DFT results

Formula & Symmetry & Functional & Result & observed \\
\hline
rutile SnO$_2$ & #136 & PBE0 & characteristic Debye temperature Θ 554 K & Debye temperature = 554.8 K (rutile, 298 K, from elastic constants, Hill average of measured single-crystal constants) \\
pyrite-type PtSb2 & Pa-3 & r2SCAN+D3 & longitudinal wave velocity v$_l$ 4.54 km s⁻¹; transverse sound velocity v$_t$ 2.61 km s⁻¹; characteristic Debye temperature Θ 304 K & Debye temperature = 330 K (pyrite, single crystal, 0 K, calorimetric, approximate) \\